Relaxed structures from a DFT study of the asymmetric 27.8° grain boundary (2 -8 7)/(-10 4 1) (Σ13) in L12 Al3Li

They can include metastable forms and reference structures, such as a clean host or a free molecule. Learned potentials proposed many of the starting structures, and made any amorphous part.

A form of the boundary (255 Al and 85 Li atoms), relaxed in r2SCAN:
340
Lattice="12.0028 0 -0.0051 4.0009 14.4256 -0.0087 -1.9567 1.6576 32.0563" pbc="T T T"
Al 0 0 0
Al 2 7.213 0
Li 2.67 0.921 0.18
Al 4.667 8.133 0.178
Al 5.338 1.849 0.382
Al 7.336 9.061 0.382
Li 8.008 2.766 0.538
Al 9.997 9.987 0.551
Al 10.671 3.697 0.732
Al 12.673 10.919 0.728
Li 1.337 4.627 0.923
Al 3.337 11.838 0.934
Al 4.006 5.557 1.107
Al 6.003 12.761 1.111
Li 6.671 6.484 1.307
Al 8.673 13.686 1.309
Al 7.34 0.183 1.467
Al 9.331 7.4 1.477
Al 10.013 1.11 1.667
Li 12.002 8.323 1.669
Al 0.675 2.041 1.828
Al 2.676 9.243 1.84
Al 3.342 2.955 2.043
Li 5.333 10.166 2.034
Al 6.016 3.89 2.208
Al 8.001 11.1 2.227
Al 8.676 4.815 2.376
Li 10.675 12.029 2.373
Al 11.345 5.732 2.595
Al 13.344 12.952 2.597
Al 2.001 6.654 2.777
Li 4.011 13.875 2.77
Al 2.677 0.371 2.954
Al 4.678 7.575 2.97
Li 5.348 1.284 3.164
Al 7.321 8.508 3.188
Al 8.024 2.216 3.294
Al 10.005 9.427 3.313
Li 10.695 3.163 3.496
Al 12.672 10.367 3.509
Al 1.351 4.058 3.686
Al 3.332 11.272 3.721
Li 4.013 4.99 3.838
Al 5.999 12.212 3.892
Al 6.682 5.919 4.101
Al 8.672 13.12 4.095
Li 9.339 6.821 4.218
Al 11.345 14.038 4.254
Al 12.007 7.783 4.443
Al 10.046 0.576 4.459
Al 0.701 1.492 4.604
Li 2.686 8.694 4.554
Al 3.352 2.407 4.836
Al 5.328 9.638 4.801
Al 5.995 3.347 4.97
Li 7.995 10.585 4.986
Al 8.67 4.252 5.13
Al 10.661 11.465 5.091
Al 11.378 5.205 5.431
Li 13.362 12.431 5.394
Al 1.99 6.096 5.506
Al 3.976 13.268 5.518
Li 6.699 14.232 5.749
Al 4.671 6.989 5.75
Al 5.329 0.675 5.961
Li 7.952 1.593 5.965
Al 7.287 7.97 5.984
Al 9.91 8.803 6.038
Al 12.737 9.826 6.213
Al 10.73 2.647 6.252
Li 1.306 3.546 6.558
Al 3.995 4.458 6.622
Al 3.273 10.815 6.657
Al 5.99 11.685 6.664
Al 9.35 6.187 6.965
Al 11.36 13.389 6.971
Al 0.612 0.753 7.241
Li 6.658 5.414 7.21
Al 2.652 8.088 7.231
Al 8.698 12.671 7.19
Li 11.916 7.458 7.368
Al 5.971 2.705 7.586
Al 5.162 9.101 7.561
Li 9.82 0.46 7.685
Li 3.141 1.904 7.669
Al 8.63 3.407 7.741
Al 7.976 10.037 7.697
Al 10.7 10.723 7.721
Al 11.514 4.963 8.322
Al 13.56 12.247 8.357
Li 4.443 6.597 8.644
Al 6.409 13.693 8.575
Al 7.3 0.877 8.89
Al 9.204 8.044 8.87
Al 11.591 2.355 9.026
Li 13.453 9.588 9.015
Al 4.395 3.937 9.263
Al 6.176 11.074 9.321
Al 9.002 5.299 9.526
Al 1.666 6.743 9.458
Al 3.683 13.882 9.5
Li 4.546 0.964 9.649
Li 10.99 12.56 9.558
Al 6.456 8.229 9.727
Li 1.675 3.969 9.955
Al 3.575 11.143 9.997
Al 10.993 9.691 10.134
Al 9.104 2.465 10.153
Al 6.371 5.479 10.332
Al 8.319 12.657 10.263
Al 1.713 1.181 10.507
Li 11.069 6.908 10.503
Al 13.102 14.127 10.517
Al 3.66 8.44 10.578
Al 6.39 2.707 10.794
Li 8.304 9.918 10.813
Al 11.026 4.17 11.061
Al 12.995 11.381 11.053
Al 3.633 5.691 11.186
Li 5.631 12.87 11.23
Al 8.362 7.147 11.437
Al 10.353 14.357 11.423
Li 11.085 1.336 11.618
Al 13.033 8.564 11.567
Al 3.683 2.841 11.691
Al 5.627 10.041 11.768
Li 8.332 4.342 12.04
Al 10.3 11.552 12
Al 1.021 5.804 12.126
Al 3.018 12.995 12.134
Li 5.657 7.308 12.319
Al 7.673 14.506 12.277
Al 8.344 1.532 12.584
Al 1.038 3.024 12.644
Al 10.341 8.774 12.584
Li 2.986 10.247 12.698
Al 5.664 4.526 12.865
Al 7.649 11.74 12.864
Al 10.349 6.001 13.096
Li 12.339 13.197 13.087
Al 3.011 7.496 13.236
Al 5.035 14.695 13.226
Li 5.67 1.761 13.416
Al 7.668 8.981 13.444
Al 10.359 3.209 13.634
Al 12.339 10.44 13.648
Li 3.017 4.696 13.764
Al 5 11.911 13.803
Al 7.675 6.194 14.004
Al 9.664 13.404 13.995
Li 12.36 7.663 14.177
Al 14.35 14.863 14.191
Al 3.025 1.929 14.341
Al 5.006 9.145 14.363
Al 7.674 3.406 14.56
Li 9.676 10.631 14.577
Al 0.358 4.876 14.707
Al 2.343 12.103 14.745
Al 5.015 6.365 14.903
Li 7.016 13.583 14.901
Al 9.679 7.847 15.127
Al 11.674 15.053 15.13
Li 0.356 2.113 15.269
Al 2.346 9.334 15.303
Al 5.012 3.593 15.466
Al 7.018 10.808 15.469
Li 9.682 5.068 15.664
Al 11.679 12.282 15.681
Al 2.351 6.551 15.823
Al 4.353 13.771 15.827
Li 7.017 8.034 16.028
Al 9.017 15.247 16.019
Al 9.68 2.296 16.229
Al 11.682 9.517 16.233
Al 2.354 3.786 16.375
Li 4.351 11 16.392
Al 7.016 5.26 16.588
Al 9.021 12.475 16.59
Al 11.688 6.734 16.753
Li 13.677 13.955 16.787
Al 2.359 1.015 16.926
Al 4.354 8.221 16.93
Li 7.017 2.484 17.156
Al 9.019 9.702 17.153
Al 11.691 3.965 17.312
Al 13.675 11.192 17.35
Li 4.358 5.437 17.479
Al 6.359 12.662 17.496
Al 9.027 6.922 17.693
Al 11.009 14.139 17.716
Al -0.317 1.205 17.865
Li 1.673 8.404 17.879
Al 4.369 2.664 18.061
Al 6.358 9.874 18.052
Al 9.033 4.157 18.253
Li 11.017 11.371 18.292
Al 1.695 5.628 18.409
Al 3.674 12.858 18.423
Al 6.365 7.087 18.613
Li 8.364 14.307 18.64
Al 8.998 1.372 18.83
Al 11.022 8.571 18.82
Li 1.694 2.871 18.97
Al 3.685 10.066 18.96
Al 6.384 4.328 19.192
Al 8.369 11.541 19.192
Li 11.047 5.821 19.358
Al 12.995 13.044 19.412
Al 3.693 7.293 19.472
Al 5.689 14.536 19.472
Li 8.376 8.76 19.737
Al 6.36 1.562 19.779
Al 11.015 3.073 19.922
Al 13.013 10.264 19.93
Li 5.701 11.725 20.016
Al 3.733 4.515 20.056
Al 8.407 6.027 20.288
Al 10.351 13.227 20.365
Li 2.948 14.731 20.438
Al 1 7.504 20.489
Al 3.68 1.711 20.633
Al 5.671 8.921 20.619
Li 8.402 3.197 20.826
Al 10.401 10.376 20.87
Al 1.038 4.687 21.003
Al 3.007 11.898 20.995
Li 5.729 6.15 21.244
Al 7.643 13.361 21.262
Al 0.931 1.941 21.539
Al 10.374 7.628 21.478
Al 12.32 14.887 21.549
Li 2.964 9.16 21.553
Al 7.662 10.589 21.724
Al 5.714 3.411 21.793
Al 3.04 6.376 21.922
Al 4.929 13.603 21.903
Al 10.458 4.925 22.059
Li 12.359 12.098 22.101
Al 7.577 7.838 22.329
Li 9.487 15.104 22.407
Li 3.043 3.508 22.499
Al 5.031 10.769 22.531
Al 10.35 2.185 22.556
Al 12.367 9.325 22.598
Al 7.857 4.994 22.735
Al 9.638 12.131 22.794
Li 0.581 6.48 23.041
Al 2.442 13.713 23.03
Al 4.829 8.024 23.186
Al 6.733 15.191 23.166
Li 9.59 9.471 23.412
Al 7.624 2.375 23.481
Al 0.473 3.821 23.699
Al 2.52 11.105 23.734
Al 3.333 5.345 24.335
Al 5.404 12.661 24.316
Al 6.057 6.03 24.359
Li 10.893 14.164 24.387
Li 4.213 15.608 24.371
Al 8.871 6.967 24.495
Al 8.062 13.362 24.47
Li 2.117 8.61 24.688
Al 11.381 7.98 24.826
Li 7.376 10.654 24.847
Al 13.421 15.315 24.816
Al 5.335 3.397 24.867
Al 2.674 2.678 25.085
Al 4.684 9.881 25.091
Al 8.043 4.383 25.393
Al 10.76 5.252 25.399
Al 10.039 11.609 25.434
Li 12.727 12.522 25.498
Al 1.296 6.242 25.843
Al 3.303 13.421 25.804
Al 4.123 7.264 26.018
Al 6.746 8.097 26.072
Li 6.081 14.475 26.092
Al 8.704 15.393 26.095
Li 7.335 1.835 26.308
Al 9.362 9.079 26.306
Al 10.058 2.8 26.538
Al 12.043 9.972 26.55
Al 2.655 10.863 26.625
Li 0.671 3.637 26.663
Al 5.363 11.815 26.926
Al 3.372 4.602 26.965
Li 6.039 5.483 27.07
Al 8.039 12.721 27.086
Al 10.681 13.661 27.22
Al 8.705 6.43 27.255
Li 11.347 7.374 27.502
Al 13.333 14.576 27.452
Al 2.026 8.285 27.613
Al 3.987 15.491 27.597
Al 2.689 2.03 27.802
Li 4.694 9.246 27.838
Al 5.361 2.948 27.961
Al 7.351 10.148 27.956
Al 8.034 3.856 28.164
Li 10.02 11.078 28.218
Al 10.701 4.795 28.335
Al 12.682 12.01 28.371
Al 1.361 5.701 28.547
Li 3.338 12.904 28.56
Al 4.028 6.641 28.743
Al 6.009 13.852 28.762
Al 6.713 7.56 28.868
Li 8.686 14.784 28.892
Al 9.356 8.493 29.086
Al 11.356 15.697 29.102
Li 10.023 2.193 29.287
Al 12.032 9.414 29.279
Al 0.689 3.116 29.459
Al 2.689 10.335 29.461
Li 3.359 4.039 29.683
Al 5.357 11.252 29.681
Al 6.032 4.968 29.83
Al 8.017 12.177 29.848
Li 8.7 5.901 30.022
Al 10.691 13.113 30.013
Al 11.358 6.825 30.216
Al 13.358 14.027 30.229
Li 2.031 7.745 30.388
Al 4.02 14.958 30.389
Al 4.702 8.668 30.579
Al 6.693 15.884 30.589
Al 5.36 2.382 30.747
Li 7.362 9.583 30.749
Al 8.03 3.307 30.946
Al 10.027 10.511 30.949
Al 10.696 4.23 31.122
Li 12.697 11.44 31.133
Al 1.36 5.149 31.328
Al 3.362 12.37 31.324
Al 4.036 6.081 31.505
Li 6.025 13.302 31.518
Al 6.697 7.007 31.674
Al 8.696 14.219 31.674
Al 9.366 7.935 31.878
Li 11.364 15.147 31.876

A form of the boundary (261 Al and 87 Li atoms), relaxed in r2SCAN:
348
Lattice="12.0028 0 0.0026 4.0009 14.4256 -0.0021 0.8366 -3.5106 32.7654" pbc="T T T"
Al 0 0 0
Li 2 7.213 0
Al 2.671 0.928 0.175
Al 4.667 8.138 0.176
Al 5.34 1.849 0.382
Li 7.334 9.073 0.375
Al 8.004 2.772 0.556
Al 10.004 9.994 0.556
Al 10.67 3.695 0.748
Li 12.665 10.911 0.74
Al 1.338 4.622 0.921
Al 15.332 11.833 0.927
Al 4.001 5.548 1.116
Li 6.004 12.758 1.113
Al 6.673 6.481 1.265
Al 8.679 13.683 1.284
Li 7.335 0.185 1.484
Al 9.341 7.397 1.479
Al 10.002 1.113 1.664
Al 12.008 8.317 1.662
Li 0.672 2.041 1.821
Al 2.672 9.251 1.833
Al 3.339 2.965 2.048
Al 5.347 10.172 2.038
Li 6.004 3.888 2.207
Al 8.01 11.093 2.228
Al 8.679 4.807 2.395
Al 10.68 12.019 2.406
Li 11.345 5.713 2.616
Al 13.322 12.946 2.608
Al 4.003 13.866 2.749
Al 2.013 6.646 2.756
Li 4.689 7.607 2.94
Al 2.666 0.381 2.955
Al 7.361 8.503 3.138
Al 5.33 1.291 3.169
Al 7.996 2.225 3.335
Li 10.023 9.431 3.309
Al 10.678 3.135 3.538
Al 12.675 10.338 3.539
Al 1.346 4.047 3.703
Li 3.339 11.249 3.659
Al 4.032 5.016 3.906
Al 6.018 12.222 3.889
Al 6.677 5.927 4.015
Li 8.7 13.139 4.006
Al 7.323 -0.35 4.271
Al 9.33 6.832 4.253
Li 9.983 0.587 4.422
Al 11.983 7.763 4.444
Al 12.655 1.474 4.546
Al 2.662 8.682 4.579
Li 3.369 2.446 4.847
Al 5.39 9.65 4.873
Al 5.974 3.316 4.979
Al 8.01 10.527 4.957
Li 8.707 4.216 5.157
Al 10.701 11.456 5.201
Al 11.317 5.117 5.445
Li 13.929 6.029 5.444
Al 13.31 12.382 5.362
Al 15.919 13.22 5.467
Al 2.719 -0.144 5.664
Al 4.743 7.102 5.693
Li 7.333 7.988 6.029
Al 5.288 0.816 6.091
Al 7.973 1.714 6.117
Al 9.995 8.897 6.075
Al 1.357 3.397 6.424
Al 3.367 10.626 6.4
Al 10.7 2.618 6.563
Al 6.693 5.261 6.647
Li 12.671 9.855 6.612
Al 8.673 12.519 6.661
Li 5.952 11.893 6.8
Al 9.222 6.292 7.006
Li 11.181 13.567 7.019
Al 9.937 -0.022 7.103
Li 3.86 4.928 7.125
Al 11.933 7.187 7.128
Al 0.642 0.701 7.185
Al 2.629 7.862 7.188
Al 5.548 9.395 7.747
Al 3.628 2.298 7.779
Al 8.529 3.75 7.997
Al 10.512 11.014 8.059
Al 13.338 5.325 8.325
Al 15.318 12.509 8.295
Li 3.542 -0.375 8.428
Al 5.629 6.801 8.467
Li 10.252 8.351 8.696
Al 8.275 1.108 8.771
Al 7.763 11.135 8.848
Al 5.784 3.943 8.905
Li 13.072 2.567 8.996
Al 15.073 9.752 8.957
Li 10.578 5.412 9.138
Al 12.541 12.66 9.13
Al 5.668 1.184 9.373
Li 7.673 8.404 9.443
Al 1.093 -0.285 9.583
Al 3.154 6.907 9.581
Al 10.392 2.672 9.706
Al 12.406 9.876 9.714
Al 3.176 4.159 9.937
Li 5.143 11.349 9.945
Al 7.818 5.671 9.953
Al 9.757 12.901 9.987
Al 12.413 7.159 10.206
Li 10.396 -0.064 10.255
Al 3.093 1.412 10.467
Al 5.081 8.615 10.51
Al 9.714 10.124 10.642
Li 7.714 2.913 10.658
Al 14.399 11.584 10.845
Al 12.436 4.372 10.862
Li 5.154 5.789 11.049
Al 7.131 12.998 10.98
Al 7.705 0.056 11.196
Al 9.758 7.311 11.18
Al 12.378 1.579 11.436
Li 14.386 8.787 11.463
Al 5.108 3.032 11.555
Al 7.093 10.254 11.559
Al 9.746 4.529 11.727
Li 11.741 11.747 11.762
Al 0.403 -1.207 12.015
Al 2.409 5.984 12.002
Li 5.074 0.268 12.104
Al 7.099 7.473 12.104
Al 9.722 1.762 12.304
Al 11.741 8.975 12.305
Li 2.419 3.223 12.505
Al 4.413 10.45 12.533
Al 7.113 4.728 12.664
Al 9.091 11.934 12.651
Al 9.743 -1 12.882
Li 11.75 6.215 12.855
Al 2.418 0.458 13.059
Al 4.425 7.66 13.069
Al 7.074 1.932 13.228
Li 9.089 9.149 13.237
Al 11.735 3.429 13.425
Al 13.75 10.644 13.437
Al 4.427 4.882 13.616
Li 6.438 12.107 13.59
Al 7.079 -0.836 13.797
Al 9.1 6.378 13.775
Li 11.742 0.659 14.008
Al 13.749 7.857 13.993
Al 6.428 9.325 14.148
Al 4.421 2.121 14.159
Li 9.083 3.609 14.34
Al 11.087 10.816 14.349
Al 13.751 5.076 14.548
Al 15.75 12.296 14.555
Al 4.42 -0.644 14.714
Li 6.435 6.557 14.713
Al 9.081 0.839 14.907
Al 11.086 8.044 14.917
Al 1.754 2.304 15.088
Li 3.752 9.515 15.099
Al 6.423 3.785 15.261
Al 8.425 10.999 15.257
Al 11.083 5.277 15.461
Li 13.085 12.493 15.471
Al 1.757 -0.466 15.636
Al 3.757 6.746 15.65
Li 6.427 1.014 15.822
Al 8.424 8.226 15.822
Al 11.086 2.502 16.018
Al 13.085 9.714 16.02
Li 3.759 3.968 16.194
Al 5.76 11.182 16.182
Al 8.424 5.454 16.382
Al 10.424 12.667 16.38
Al 11.087 -0.274 16.582
Li 13.089 6.941 16.571
Al 3.762 1.194 16.745
Al 5.762 8.406 16.747
Al 8.423 2.682 16.942
Li 10.421 9.894 16.943
Al 13.09 4.163 17.114
Al 15.09 11.374 17.129
Li 3.763 -1.585 17.293
Al 5.765 5.631 17.304
Al 8.422 -0.091 17.507
Al 10.424 7.123 17.504
Li 13.096 1.393 17.665
Al 15.094 8.604 17.677
Al 5.761 2.864 17.847
Al 7.766 10.069 17.857
Li 10.413 4.352 18.051
Al 12.427 11.552 18.051
Al 1.098 -1.388 18.21
Al 3.096 5.832 18.217
Al 5.761 0.092 18.415
Li 7.764 7.299 18.424
Al 10.419 1.583 18.617
Al 12.427 8.788 18.605
Al 3.098 3.051 18.772
Li 5.105 10.249 18.757
Al 7.748 4.53 18.989
Al 9.769 11.744 18.967
Al 12.421 6.026 19.149
Li 10.41 -1.199 19.174
Al 3.097 0.265 19.328
Al 5.112 7.48 19.34
Li 7.759 1.76 19.528
Al 9.773 8.976 19.537
Al 12.423 3.249 19.695
Al 14.429 10.45 19.706
Li 5.097 4.693 19.91
Al 7.105 11.908 19.882
Al 7.756 -1.026 20.114
Al 9.735 6.18 20.101
Al 12.435 0.458 20.232
Li 14.429 7.686 20.26
Al 5.106 1.933 20.46
Al 7.126 9.147 20.461
Al 9.749 3.435 20.66
Li 11.774 10.64 20.66
Al 16.444 12.115 20.749
Al 14.438 4.924 20.763
Li 5.106 -0.839 21.003
Al 7.102 6.379 21.038
Al 9.755 0.654 21.206
Al 11.739 7.876 21.21
Li 2.461 2.122 21.301
Al 4.469 9.329 21.329
Al 7.09 3.597 21.584
Al 9.142 10.852 21.569
Li 11.694 5.119 21.715
Al 9.716 -2.09 21.784
Al 2.448 -0.676 21.92
Al 4.412 6.536 21.903
Al 7.133 0.784 22.123
Li 9.134 7.995 22.106
Al 11.766 2.293 22.254
Al 13.755 9.497 22.298
Li 6.452 10.972 22.51
Al 4.434 3.749 22.559
Al 7.09 -1.993 22.777
Li 11.705 -0.441 22.819
Al 9.029 5.237 22.812
Al 13.671 6.75 22.827
Al 4.442 1.033 23.05
Al 6.456 8.236 23.058
Al 13.693 4.001 23.184
Al 15.755 11.193 23.182
Li 9.174 2.505 23.322
Al 11.18 9.724 23.392
Al 4.306 -1.751 23.634
Li 6.27 5.497 23.627
Al 1.775 1.156 23.808
Li 3.776 8.342 23.768
Al 9.084 -0.227 23.917
Al 11.064 6.966 23.859
Al 8.573 9.8 23.994
Li 6.595 2.558 24.068
Al 11.219 4.107 24.297
Li 13.305 11.283 24.337
Al 3.509 5.583 24.44
Al 1.53 -1.601 24.47
Al 6.336 -0.106 24.705
Al 8.319 7.158 24.768
Al 11.3 1.513 25.018
Al 13.22 8.61 24.986
Al 14.218 3.046 25.577
Al 4.914 3.721 25.637
Li 12.987 5.98 25.639
Al 16.205 10.207 25.579
Li 5.667 -2.659 25.746
Al 6.91 10.931 25.662
Al 7.626 4.616 25.759
Li 10.896 -0.985 25.964
Al 8.174 -1.611 26.104
Al 10.155 5.648 26.118
Li 4.177 1.053 26.152
Al 6.148 8.291 26.201
Al 15.491 7.511 26.341
Al 13.481 0.282 26.364
Al 8.874 9.195 26.648
Al 6.852 2.011 26.689
Li 9.514 2.92 26.735
Al 11.56 10.093 26.674
Al 12.104 3.807 27.071
Al 14.128 11.052 27.1
Al 0.929 -2.312 27.297
Li 2.919 4.88 27.32
Al 5.53 5.791 27.319
Al 3.537 -1.474 27.402
Al 6.147 -0.548 27.564
Li 8.14 6.692 27.608
Al 8.837 0.381 27.808
Al 10.874 7.592 27.786
Al 11.458 1.259 27.891
Li 13.478 8.462 27.917
Al 2.182 2.227 28.183
Al 4.192 9.435 28.219
Al 4.865 3.145 28.32
Li 6.865 10.322 28.343
Al 7.517 4.076 28.511
Al 9.524 11.258 28.494
Al 10.171 4.981 28.75
Li 8.148 -2.231 28.759
Al 10.83 -1.314 28.876
Al 12.816 5.893 28.858
Li 13.508 -0.341 29.106
Al 15.502 6.861 29.062
Al 4.172 0.571 29.225
Al 6.17 7.773 29.227
Al 8.851 8.683 29.43
Li 6.825 1.477 29.455
Al 9.486 2.405 29.627
Al 11.517 9.618 29.595
Li 12.158 3.301 29.824
Al 14.181 10.527 29.81
Al 0.842 -2.958 30.013
Al 14.835 4.262 30.008
Li 5.502 5.195 30.149
Al 3.525 -2.037 30.157
Al 6.168 -1.111 30.359
Al 8.168 6.102 30.369
Al 8.837 -0.185 30.537
Li 10.843 7.021 30.557
Al 11.501 0.737 30.726
Al 13.508 7.943 30.717
Al 2.173 1.658 30.929
Li 4.173 8.867 30.941
Al 4.839 2.592 31.102
Al 6.845 9.795 31.1
Al 7.507 3.511 31.285
Li 9.513 10.723 31.281
Al 8.168 -2.775 31.481
Al 10.175 4.427 31.5
Al 12.846 5.36 31.649
Li 10.844 -1.85 31.652
Al 1.516 -0.925 31.837
Al 3.507 6.286 31.841
Li 4.182 -0.003 32.024
Al 6.178 7.213 32.016
Al 6.843 0.914 32.209
Al 8.844 8.136 32.209
Li 9.514 1.836 32.39
Al 11.507 9.059 32.383
Al 12.18 2.77 32.588
Al 14.176 9.98 32.589
